First-principles data

Crystal; Space group; Case; Theory; Remark; Result
Ge3HfTi2O9; #123; -; PBE; -; formation energy -2.05 eV/atom
VNiSi; #216; -; MACE-MPA-0 (machine-learned potential); -; volume 13.7 Å³/atom
magnesium germanium nitride (MgGeN2); #14; under biaxial strain of -2% in the (010) plane; PET-OMAD-S (machine-learned potential); -; volume 12.2 Å³/atom
MnFeNiAl; #216; -; MACE-MPA-0 (machine-learned potential); -; "shear modulus (Hill average) 77.97 GPa; Young's modulus (Hill average) 200.7 GPa; elastic constant C11 199.7 GPa; elastic constant C12 135.9 GPa; elastic constant C44 139.7 GPa; Poisson's ratio (Hill average) 0.287"
ordered Zr0.25Ti0.75N; #12; uniaxially strained by -0.75% along [001]; GFN1-xTB (tight binding); -; "energy relative to the unstrained cell 0.464 meV/atom; uniaxial stress, positive in tension -2.253 GPa"
MoSSe; #156; -; PBE+D3(BJ); -; formation energy -0.83 eV/atom
gallium antimonide (GaSb); -; -; PET-OMat-S+D3(BJ) (machine-learned potential); -; volume 28.8 Å³/atom
Ti3WSi8; #38; -; PET-OMAD-S (machine-learned potential); without LO-TO splitting; highest zone-center phonon frequency 456 cm-1
YTOS (Y2Ti2O5S2); #139; external pressure of 8 GPa; PBEsol; doubtful; "mean electronic relative permittivity 6.921; long-wavelength refractive index (mean over directions) 2.631"
AlBP2; #156; -; PBE; -; formation energy -0.22 eV/atom
ordered LiTa0.5Nb0.5O3; #146; -; SevenNet-0 (machine-learned potential); -; volume 11.6 Å³/atom
Ba2SrPbO; #123; under biaxial strain of +3.6% in the (001) plane; PBEsol; -; volume 32.2 Å³/atom